First-principles data

- reaction Rh(CH3C(O)CHC(CH2)O)(acac)* → Rh(acac)* + CH3C(O)CHC(CH2)O* on Rh(111) precovered with 2.5 I per nm², 1.57 nm² cell, acac: acetylacetonate: optB88-vdW//rev-vdW-DF2 (remark: the same calculation in rev-vdW-DF2 missed its lab check on clean surfaces' barriers; DFT didn't follow the whole path; the clean surface's cell may differ in width; the clean surface's value is doubtful) transition-state destabilisation relative to the clean surface, both energies referenced to the gas (positive = less stable) 0.30 eV
- CH₃C(C)C(C)CH₂* → CH₂C(C)C(C)CH₂* + H* on Ru(10-15): rev-vdW-DF2 (remark: this method missed its lab check) E_TS − E_IS, with the adsorbed reactant as initial state 0.79 eV